Calculated properties

| Crystal | Space group | System | Method | Result |
|---|---|---|---|---|
| Fe3Co4PtNi4 | Pmm2 | - | EAM (force field) | Hill-averaged shear modulus GH 57.01 GPa; modulus of elasticity (Hill average) 153.7 GPa; Poisson's ratio νH in the Hill approximation 0.348; isotropic aggregate VP 4.899 km/s; S-wave velocity of the polycrystalline material 2.368 km/s; elastic Debye temperature θD 352.7 K |
| calcio-olivine (dicalcium silicate) | - | - | PBEsol | calculated Eg 4.23 eV |
| AuInBr4 | P3m1 | - | PBE+D3(BJ) | mean atomic volume 27.9 Å³/atom |
| ScNbS4 | I-4m2 | at 3 GPa | PBEsol | cell length a 4.880 Å; lattice constant c 10.04 Å; mass density 3.694 g/cm³; average nearest-neighbor distance 2.420 Å |